Calculated properties

Ba2AgAuAs2 [P-6m2], neutral Ag vacancy, 24-atom cell by r2SCAN → mean outward shift of the defect site's first shell of neighbours 0.003 Å, largest shift of a host atom 0.107 Å
K2Hg2SO3Cl4 [P21/m], neutral O vacancy (2-fold site), 24-atom cell by HSE06 → mean outward shift of the defect site's first shell of neighbours -0.248 Å, largest shift of a host atom 0.433 Å
Y₈S₇ [I4/mmm], neutral sulfur vacancy (site 3 of 3), 30-atom cell by r2SCAN → mean outward shift of the defect site's first shell of neighbours 0.006 Å, largest shift of a host atom 0.047 Å
PdNiCuIn₂ [P3m1], neutral antisite copper on the palladium sublattice (next to 3 Cu, 5 In and 3 Ni), 30-atom cell by r2SCAN → mean outward shift of the defect site's first shell of neighbours -0.044 Å, largest shift of a host atom 0.079 Å
Sr₂ScSbO₆ [C2/m], neutral oxygen vacancy (4-fold site), 30-atom cell by r2SCAN → mean outward shift of the defect site's first shell of neighbours -0.049 Å, largest shift of a host atom 0.390 Å
Sr₇H₁₂Br₂ [P6̄], neutral bromine vacancy (23-fold site), 63-atom cell by HSE06 → mean outward shift of the defect site's first shell of neighbours -0.018 Å, largest shift of a host atom 0.044 Å
Pd₅Cu₂Sb [C2/m], neutral copper vacancy, 32-atom cell by r2SCAN → mean outward shift of the defect site's first shell of neighbours -0.026 Å, largest shift of a host atom 0.086 Å
GaAl₄P₄As [Cm], neutral phosphorus vacancy (site 1 of 4), 30-atom cell by r2SCAN → mean outward shift of the defect site's first shell of neighbours -0.174 Å, largest shift of a host atom 0.244 Å
Yb2MnS4 [Fd-3m], neutral Yb vacancy, 28-atom cell by PBEsol → mean outward shift of the defect site's first shell of neighbours 0.127 Å, largest shift of a host atom 0.209 Å
barium indate [C2/c], neutral indium vacancy, 36-atom cell by r2SCAN → mean outward shift of the defect site's first shell of neighbours 0.175 Å, largest shift of a host atom 0.761 Å
Mn₂Rh₃Ge [P3̄m1], neutral antisite rhodium on the germanium sublattice, 36-atom cell by PBEsol → mean outward shift of the defect site's first shell of neighbours 0.103 Å, largest shift of a host atom 0.110 Å
bismuth selenide [R3̄c], neutral antisite bismuth on the selenium sublattice, 30-atom cell by PBEsol → mean outward shift of the defect site's first shell of neighbours 0.151 Å, largest shift of a host atom 0.340 Å
YIn₃ [C2/m], neutral yttrium vacancy (site 2 of 2), 36-atom cell by r2SCAN → mean outward shift of the defect site's first shell of neighbours -0.126 Å, largest shift of a host atom 0.147 Å
Sr₃Ga₃Al₂ [P2₁/m], neutral antisite gallium on the aluminum sublattice, 32-atom cell by PBEsol → mean outward shift of the defect site's first shell of neighbours -0.001 Å, largest shift of a host atom 0.036 Å
Zn₃Ga₂Ge₃N₈ [P4̄], neutral gallium vacancy (site 2 of 2), 32-atom cell by r2SCAN → mean outward shift of the defect site's first shell of neighbours 0.174 Å, largest shift of a host atom 0.178 Å
InGa6AlSb8 [P1], neutral In-on-Sb antisite (site 5 of 8), 32-atom cell by r2SCAN → mean outward shift of the defect site's first shell of neighbours -0.025 Å, largest shift of a host atom 0.119 Å
Ba₂IrO₄ [I4/mmm], neutral iridium vacancy, 35-atom cell by r2SCAN → mean outward shift of the defect site's first shell of neighbours 0.231 Å, largest shift of a host atom 0.362 Å
CuAuSn [F4̄3m], neutral tin vacancy, 24-atom cell by r2SCAN → mean outward shift of the defect site's first shell of neighbours -0.093 Å, largest shift of a host atom 0.093 Å
Ag₃Cu [P4/mmm], neutral silver vacancy (site 1 of 4), 32-atom cell by r2SCAN → mean outward shift of the defect site's first shell of neighbours -0.108 Å, largest shift of a host atom 0.162 Å
TaCo₆Al₅ [Cmmm], neutral cobalt vacancy (8-fold site), 36-atom cell by PBEsol → mean outward shift of the defect site's first shell of neighbours -0.067 Å, largest shift of a host atom 0.099 Å
La₂Pd₄P₃ [C2], neutral palladium vacancy (4-fold site), 36-atom cell by r2SCAN → mean outward shift of the defect site's first shell of neighbours 0.022 Å, largest shift of a host atom 0.073 Å
Mg2RhAl4Ge2 [C2/m], neutral Ge vacancy, 36-atom cell by PBEsol → mean outward shift of the defect site's first shell of neighbours -0.089 Å, largest shift of a host atom 0.199 Å
CaTi₂Ga₄ [I4/mmm], neutral titanium vacancy, 28-atom cell by r2SCAN → mean outward shift of the defect site's first shell of neighbours 0.001 Å, largest shift of a host atom 0.067 Å
Y5Sb3 [P63/mcm], neutral Y vacancy (8-fold site), 32-atom cell by r2SCAN → mean outward shift of the defect site's first shell of neighbours -0.037 Å, largest shift of a host atom 0.204 Å